Cd₃Hg₂ZnSe₆ (P3m1, No. 156) was studied in Stillinger-Weber (force field), where its cell volume per atom equals 26.9 A^3/atom.